Calculated properties

DFT (r2SCAN) predicts that a neutral Ni interstitial in PdNiIn4 (space group Fmmm) (24-atom cell) has a near-Fermi-level density of states (DOS, window half-width ≈ 0.4 eV) of 0.416 states/eV per atom.
DFT (r2SCAN) predicts that the (100) face of Rb-Mg-Bi compound RbMgBi (space group P4/nmm, tetragonal) (slab thickness = 12.4 Å) has a calculated minimum direct energy gap of 0.772 eV.